Calculated properties

Task: estimate the PBEsol result for LaCrTeO6 [P-31c] (temperature: 300).
Answer: share of the heat-carrying phonons' scattering that is by four-phonon collisions at 300 K by the Boltzmann equation in PBEsol 4.2 % and free path beyond which half of the heat is carried at 300 K by the Boltzmann equation in PBEsol 21.6 nm